compound & space group & system & functional & specific surface energy [J/m²] \\
\hline
Co2Ni & I4/mmm, tetragonal & (1 0 0) surface, 3.7 Å thick film & r²SCAN & 2.5 \\